{"formula": "MgB2ZrO6", "sg": "R-3", "xc": "PBEsol", "lowest optical phonon at the zone centre (negative if imaginary) [cm⁻¹]": 165.7, "mean electronic relative permittivity": 3.646, "long-wavelength refractive index (mean over directions)": 1.910, "birefringence (extraordinary less ordinary index)": -0.143}
{"formula": "W3HfS8", "sg": "P-6m2", "xc": "GFN1-xTB (tight binding)", "lowest optical phonon at the zone centre (negative if imaginary) [cm⁻¹]": 15.24}
{"formula": "In5Ga3P3Sb5", "sg": "Pm", "xc": "PET-OMAD-S (machine-learned potential)", "lowest optical phonon at the zone centre (negative if imaginary) [cm⁻¹]": 23.65}
{"formula": "Ge3Si7", "sg": "Imm2", "xc": "PET-OMAD-S (machine-learned potential)", "lowest optical phonon at the zone centre (negative if imaginary) [cm⁻¹]": 82.54}
{"formula": "Ti3W2Al11", "sg": "P4mm", "xc": "EAM (force field)", "lowest optical phonon at the zone centre (negative if imaginary) [cm⁻¹]": 46.02}
{"formula": "Li6MgO4", "sg": "P63mc", "xc": "MACE-MPA-0 (machine-learned potential)", "lowest optical phonon at the zone centre (negative if imaginary) [cm⁻¹]": -162.4}
{"formula": "Zn4S3Se", "sg": "P3m1", "xc": "PBE+D3(BJ)", "lowest optical phonon at the zone centre (negative if imaginary) [cm⁻¹]": 44.65}
{"formula": "Co2RhPt", "sg": "P3m1", "xc": "MACE-MPA-0 (machine-learned potential)", "lowest optical phonon at the zone centre (negative if imaginary) [cm⁻¹]": 36.05}
{"formula": "Ir2NbVO8", "sg": "Pmmm", "xc": "SevenNet-0 (machine-learned potential)", "lowest optical phonon at the zone centre (negative if imaginary) [cm⁻¹]": -67.76}
{"formula": "InGaN2", "sg": "P3m1", "case": "+1% (10-10) biaxial strain", "xc": "GFN1-xTB (tight binding)", "lowest optical phonon at the zone centre (negative if imaginary) [cm⁻¹]": 79.59}
{"formula": "Cd4Hg2S3Se3", "sg": "P3m1", "xc": "Stillinger-Weber (force field)", "lowest optical phonon at the zone centre (negative if imaginary) [cm⁻¹]": 30.82}
{"formula": "KAlSiO4", "sg": "P31c", "case": "-3% biaxial strain in the (0001) plane", "xc": "PBEsol", "lowest optical phonon at the zone centre (negative if imaginary) [cm⁻¹]": 41.12, "mean electronic relative permittivity": 2.532, "long-wavelength refractive index (mean over directions)": 1.591, "birefringence (extraordinary less ordinary index)": 0.007, "lab value": "unstrained KAlSiO4 (kaliophilite): refractive index 1.532 (at 589 nm, single tabulated index); unstrained KAlSiO4 (kalsilite, P63): size of the birefringence 0.005 (at 589 nm)"}
{"formula": "Ag2TaNbO6", "sg": "C2/c", "xc": "MACE-MPA-0 (machine-learned potential)", "lowest optical phonon at the zone centre (negative if imaginary) [cm⁻¹]": -32.84}
{"formula": "Y2TaNbO8", "sg": "P2", "xc": "SevenNet-0 (machine-learned potential)", "lowest optical phonon at the zone centre (negative if imaginary) [cm⁻¹]": 110.2}
{"formula": "rutile MgF2", "sg": "P42/mnm", "xc": "PBE", "lowest optical phonon at the zone centre (negative if imaginary) [cm⁻¹]": 92.18, "mean electronic relative permittivity": 2.003, "long-wavelength refractive index (mean over directions)": 1.415, "birefringence (extraordinary less ordinary index)": 0.014, "lab value": "electronic permittivity 1.9 (rutile), refractive index 1.39 (at 633 nm), size of the birefringence 0.012 (single crystal, at 589.3 nm)"}
{"formula": "Na2Hg", "sg": "I4/mcm", "xc": "LDA", "lowest optical phonon at the zone centre (negative if imaginary) [cm⁻¹]": 48.64}